DFT results

Q: What does DFT-LDA give for an atomically thin sheet of HfZrSeS3O2?
A: The mean electron effective mass is 0.79 m_e.

Task: estimate the r²SCAN result for YAlGa2N4 (I-4).
Answer: mean electron effective mass 0.26 m_e

Q: What does PBE+D3(BJ) give for Mg2SiO4 (P-3m1) (uniaxially strained by +2% along [0001])?
A: The mean electron effective mass is 0.39 m_e.

Task: estimate the optB88-vdW result for Y6ScInN8 (P2/m) ((001) in-plane biaxial strain of -0.5%).
Answer: mean electron effective mass 0.24 m_e